First-principles data

crystal, case, theory, remark, result
a-SiO₂ with an OH site density of 4.1 sites/nm², "MoO2Cl2 adsorbed on a full inhibitor layer of 2,2,6,6-tetramethyl-3,5-heptanedione (enol) (bound by Hthd + OH* → C11H19O2* + H2O; 1.4 per nm²), less one molecule per cell,, A = 1.45 nm², P = 10 Pa", transition-state theory on optB88-vdW//r2SCAN+rVV10, not checked against measurements; one patch of a glass that a learned potential made; the slab has a lower form; with estimated vibrations, "log10(θ) at adsorption-desorption equilibrium for the intact molecule, 400 °C, reactions ignored -6.5"
a-HfO₂ with an OH site density of 6.7 sites/nm², "HfCl4 adsorbed on a full inhibitor layer of bis(dimethylamino)dimethylsilane (bound by SiMe2(NMe2)2 + H* → SiC4H12N* + C2H7N; 1.7 per nm²), less one molecule per cell,, A = 1.19 nm², P = 10 Pa", transition-state theory on r2SCAN+rVV10, not checked against measurements; one patch of a glass that a learned potential made; with estimated vibrations, "log10(θ) at adsorption-desorption equilibrium for the intact molecule, 250 °C, reactions ignored 0.0"
amorphous Si3N4 with 4.3 NH2 and 4.3 NH per nm², "bis(ethylcyclopentadienyl)ruthenium adsorbed on a full inhibitor layer of pivalic acid (bound by tBuCOOH + NH2* → C5H9O2* + NH3; 3.4 per nm²), less one molecule per cell,, 1.16 nm² cell, gas at 10 Pa", transition-state theory on HSE06-D3(BJ)//r2SCAN+rVV10, not checked against measurements; one patch of a glass that a learned potential made; the slab has a lower form; with estimated vibrations, "log10(θ) at adsorption-desorption equilibrium for the intact molecule, 250 °C, reactions ignored -7.0"
bare TiN(100), "chlorotrimethylsilane adsorbed, 1.16 nm² cell, gas at 10 Pa", transition-state theory on rev-vdW-DF2//r2SCAN+rVV10, not checked against measurements; its electronic state is in doubt, "log10(θ) at adsorption-desorption equilibrium for the intact molecule, 250 °C, reactions ignored -7.3"
"Co (0001), bare", "MoCl5 adsorbed on a full inhibitor layer of acetylacetone (enol) (bound by Hacac → C5H7O2* + ½ H2; 2.7 per nm²), A = 1.47 nm², P = 10 Pa", transition-state theory on optB88-vdW//r2SCAN+rVV10, "not checked against measurements; each molecule is taken to wait as the bound ion; the adsorbed precursor is ionized, so this holds only at about one per cell; the inhibitors move aside, over an unknown barrier; with estimated vibrations", "log10(θ) at adsorption-desorption equilibrium for the intact molecule, 400 °C, reactions ignored -1.1"
"Ru (0001), bare", "MoO2Cl2 adsorbed on a full inhibitor layer of ethanol (bound by EtOH → C2H5O* + ½ H2; 5.7 per nm²), less one molecule per cell,, A = 1.57 nm², P = 10 Pa", transition-state theory on rev-vdW-DF2//r2SCAN+rVV10, "not checked against measurements; it binds more strongly between the inhibitors; the adsorbed precursor is ionized, so this holds only at about one per cell; with estimated vibrations", "log10(θ) at adsorption-desorption equilibrium for the intact molecule, 400 °C, reactions ignored -8.9"
a-Ta₂O₅ with an OH site density of 4.7 sites/nm², "tricarbonyl(trimethylenemethane)ruthenium adsorbed on a full inhibitor layer of acetic acid (bound by AcOH + OH* → C2H3O2* + H2O; 3.9 per nm²), less one molecule per cell,, A = 1.27 nm², P = 10 Pa", transition-state theory on r2SCAN+rVV10, not checked against measurements; one patch of a glass that a learned potential made; the slab has a lower form; with estimated vibrations, "log10(θ) at adsorption-desorption equilibrium for the intact molecule, 250 °C, reactions ignored -3.3"
"W (110), bare", "ZrCl4 adsorbed on a full inhibitor layer of (dimethylamino)trimethylsilane (bound by SiMe3(NMe2) → SiC5H14N* + ½ H2; 2.0 per nm²), less one molecule per cell,, A = 1.48 nm², P = 10 Pa", transition-state theory on rev-vdW-DF2//r2SCAN+rVV10, not checked against measurements; with estimated vibrations, "log10(θ) at adsorption-desorption equilibrium for the intact molecule, 250 °C, reactions ignored 0.0"